formula  symmetry  method  remark  enthalpy of mixing ΔH_mix from the P2 end members YScTa₂O₈ and YScNb₂O₈ [meV per atom]
Nb1 O8 Sc1 Ta1 Y1  No. 3  HSE06  doubtful: it includes the strain energy of another functional's geometry  -1.347